First-principles data

uncovered (110) face of molybdenum, surface Mo atom (bonded to H and 10 Mo; level with the adsorbate-free surface's top heavy atom; one of 3 alike) beside reacted trisilylamine (split into H7NSi3 (on Mo) and 2 × H (on Mo)), surface concentration Γ = 0.89 nm⁻² by r2SCAN ΔSCF on r2SCAN+rVV10 geometries (remark: its lab check passed, but had no case like this; other products may be lower) => Fermi-referenced Mo 3d5/2 XPS binding energy calibrated to a single measured peak 227.73 eV, binding energy offset of the molybdenum 3d5/2 photoemission peak from the substrate's own peak -0.16 eV, initial-state contribution to the Mo 3d5/2 core-level shift relative to the substrate peak -0.04 eV, final-state contribution to the Mo 3d5/2 core-level shift relative to the substrate peak -0.12 eV